We ran LAK on r2SCAN geometries on β-Ga2O3 (C2/m) with V on 1.67% of the Ga sites (6.3×10²⁰ cm⁻³) (periodic array of neutral dopants, site beside 6 O, at the undoped r2SCAN lattice, no spin-orbit coupling) (remark: not checked against measurements) and found that its computed average energy of the second-lowest majority-spin V d gap state above the VB edge is 2.23 eV, its computed bottom of the second-lowest majority-spin V d level in the gap (above the valence band edge) is 2.23 eV, its computed top of the second-lowest majority-spin V d level in the gap (above the valence band edge) is 2.24 eV, its filling of the second majority-spin V d level in the gap, counted from the bottom is 100 % and its share on V of the second-lowest majority-spin V d level in the gap is 85 %.